Simulation summary

Formula; Symmetry; System; Theory; Traction (at a rigid opening of 0.25 Å) [GPa]; Traction (at a rigid opening of 0.45 Å) [GPa]; Traction (at a rigid opening of 0.49 Å) [GPa]; Traction (at a rigid opening of 0.65 Å) [GPa]; Traction (at a rigid opening of 0.9 Å) [GPa]; Traction (at a rigid opening of 1.4 Å) [GPa]
Cu; Fm-3m; (111) cleavage through a layer of substitutional Mn on Cu sites, Mn coverage 6.03 atoms nm⁻² or 1 per 3 primitive 1×1 cells, no net cell charge, cleavage through a 2.06 Å interlayer gap; r²SCAN; 18.3; 21.9; 22.0; 21.0; 17.7; 10.7